DFT results

Compound; Space group; Case; Functional; Directional harmonic mean hole mass ⟨1/m_h*⟩⁻¹ [m₀]
TaVO5; Pmn21; on the lattice of TaNbO5; SCAN; 2.448